Task: estimate the DFT-LDA result for the (100) surface of Nb2Pd (space group I4/mcm) (9.5 Å film).
Answer: density of states within about 0.2 eV of the Fermi energy 1.196 states/eV per atom

Q: What does HISS give for Ba3LaAg4 (space group P4/mmm)?
A: The density of states within about 0.2 eV of the Fermi energy is 0.831 states/eV per atom.

Task: estimate the DFT (PBEsol) result for a (10-10)-oriented film of MgSc2B6 (~14 Å thick ({11-20} of the parent hexagonal lattice), outermost Sc replaced by Zr).
Answer: density of states within about 0.2 eV of the Fermi energy 0.305 states/eV per atom

Q: What does DFT (PBEsol) give for a (110)-oriented ZrTa4C5 surface (space group I4/mmm) (9.0-Å-thick slab)?
A: The density of states within about 0.2 eV of the Fermi energy is 0.271 states/eV per atom.

Task: estimate the HSE06 hybrid DFT result for a (100)-oriented LaCuAlSi2 surface (space group I-4m2) (4.1-Å-thick slab) (remark: doubtful).
Answer: density of states within about 0.2 eV of the Fermi energy 0.588 states/eV per atom

Task: estimate the r2SCAN meta-GGA result for a (110)-oriented Rh5NiAl4 surface (space group P4/mmm) (8.4-Å-thick slab).
Answer: density of states within about 0.2 eV of the Fermi energy 0.502 states/eV per atom, spin polarization near EF -14.39 % and maximum spin magnetic moment on a single atom 1.127 μ_B

Task: estimate the DFT (PBEsol) result for a (0001)-oriented CrPt3 surface (space group P6_3/mmc) (11.2-Å-thick slab).
Answer: density of states within about 0.2 eV of the Fermi energy 1.441 states/eV per atom, spin polarization near EF 43.66 % and maximum spin magnetic moment on a single atom 2.979 μ_B

Task: estimate the r2SCAN meta-GGA result for a (110)-oriented film of Au2Al (thickness of about 10 Å, with substitution of the outermost Au by Cu).
Answer: density of states within about 0.2 eV of the Fermi energy 0.254 states/eV per atom

Task: estimate the DFT (PBEsol) result for a (11-20)-oriented BaLa2Co surface (space group P-3m1) (4.1-Å-thick slab).
Answer: density of states within about 0.2 eV of the Fermi energy 1.691 states/eV per atom

Q: What does DFT (PBEsol) give for a (10-10)-oriented YRh4Ga2Al surface (space group R-3m) (3.7-Å-thick slab)?
A: The density of states within about 0.2 eV of the Fermi energy is 0.542 states/eV per atom.

Task: estimate the DFT-LDA result for a (10-10)-oriented ScNi2Sb surface (space group P6_3/mmc) (7.2-Å-thick slab).
Answer: density of states within about 0.2 eV of the Fermi energy 0.714 states/eV per atom

Q: What does BEEF-vdW give for Ti2VGe2 (space group P4/mbm)?
A: The density of states within about 0.2 eV of the Fermi energy is 0.596 states/eV per atom.

Task: estimate the MVS result for a (110)-oriented ScRhCoIn surface (space group F-43m) (4.4-Å-thick slab).
Answer: density of states within about 0.2 eV of the Fermi energy 0.910 states/eV per atom

Q: What does DFT (PBEsol) give for a (100)-oriented MoPt4 surface (space group I4/m) (6.2-Å-thick slab)?
A: The density of states within about 0.2 eV of the Fermi energy is 1.067 states/eV per atom.

Q: What does DFT-LDA give for the (100) surface of ZrCoSi (space group P4/nmm) (16.7 Å film)?
A: The density of states within about 0.2 eV of the Fermi energy is 0.802 states/eV per atom.

Q: What does HSE06 hybrid DFT give for a (11-20)-oriented SrLaPt2As2 surface (space group P-3m1) (8.6-Å-thick slab)?
A: The density of states within about 0.2 eV of the Fermi energy is 0.627 states/eV per atom.

Q: What does r2SCAN meta-GGA give for Pt3Ge2Si2 (space group C2/m)?
A: The density of states within about 0.2 eV of the Fermi energy is 0.266 states/eV per atom.

Task: estimate the DFT-LDA result for Zr2GaN (space group R3m).
Answer: density of states within about 0.2 eV of the Fermi energy 0.410 states/eV per atom and average vF 4.191 10⁵ m/s

Task: estimate the r2SCAN meta-GGA result for a (100)-oriented Nb6VPt surface (space group I4/mmm) (9.1-Å-thick slab).
Answer: density of states within about 0.2 eV of the Fermi energy 0.966 states/eV per atom

Task: estimate the HISS result for the (101) surface of Co3PdNi2 (space group P4/mmm) (9.8 Å film).
Answer: density of states within about 0.2 eV of the Fermi energy 0.223 states/eV per atom, spin polarization near EF -4.18 % and maximum spin magnetic moment on a single atom 2.304 μ_B

Task: estimate the r2SCAN meta-GGA result for a (110)-oriented BaSrPdAg surface (space group F-43m) (13.5-Å-thick slab).
Answer: density of states within about 0.2 eV of the Fermi energy 0.622 states/eV per atom

Q: What does r2SCAN+D3(BJ)-ATM give for a (10-10)-oriented SrPdIn surface (space group P-62m) (13.0-Å-thick slab) (remark: doubtful)?
A: The density of states within about 0.2 eV of the Fermi energy is 0.564 states/eV per atom.

Task: estimate the r2SCAN meta-GGA result for a (110)-oriented MnFeCoPd surface (space group P4mm) (7.7-Å-thick slab).
Answer: density of states within about 0.2 eV of the Fermi energy 0.572 states/eV per atom, spin polarization near EF -49.18 % and maximum spin magnetic moment on a single atom 4.198 μ_B

Task: estimate the HSE06 hybrid DFT result for a (100)-oriented V5Cr surface (space group Cmmm) (8.3-Å-thick slab).
Answer: density of states within about 0.2 eV of the Fermi energy 0.861 states/eV per atom

Q: What does HSE06 hybrid DFT give for a (010)-oriented Au6Ag5Ge surface (space group C2/m) (13.0-Å-thick slab)?
A: The density of states within about 0.2 eV of the Fermi energy is 0.234 states/eV per atom.

Q: What does DFT-LDA give for Hf5PtZn4 (space group P4/mmm)?
A: The density of states within about 0.2 eV of the Fermi energy is 0.561 states/eV per atom.

Task: estimate the r2SCAN+D3(BJ)-ATM result for NbPd8 (space group I4/mmm).
Answer: density of states within about 0.2 eV of the Fermi energy 0.714 states/eV per atom

Task: estimate the r2SCAN meta-GGA result for MgTaN2 (space group I4_1/amd).
Answer: density of states within about 0.2 eV of the Fermi energy 0.203 states/eV per atom

Q: What does r2SCAN+SOC give for the (11-20) surface of TaMo5 (space group P-3m1) (6.7 Å film) (remark: doubtful)?
A: The density of states within about 0.2 eV of the Fermi energy is 0.915 states/eV per atom.

Task: estimate the r2SCAN+rVV10 result for WSnS4 (space group Cm).
Answer: density of states within about 0.2 eV of the Fermi energy 0.257 states/eV per atom

Task: estimate the PBEsol+SOC result for Mn2AuN (space group R-3m).
Answer: density of states within about 0.2 eV of the Fermi energy 0.539 states/eV per atom, maximum spin magnetic moment on a single atom 2.240 μ_B and largest magnitude of the atomic orbital moment μL 0.040 μ_B

Q: What does HSE06 hybrid DFT give for a (101)-oriented film of PtAl4Ge (film thickness ~14 Å, plane indexed on the ordered lattice, Ga replacing the outermost Al atoms)?
A: The density of states within about 0.2 eV of the Fermi energy is 0.223 states/eV per atom.